Simulation summary

Q: What does DFT-PBEsol give for SrCaS₂O₈ (space group P3̄m1, #164)?
A: The effective mass of electrons is 0.69 m_0.

Task: estimate the r2SCAN-L result for YSc2In2N5 (space group R-3m).
Answer: calculated Eg^dir 1.995 eV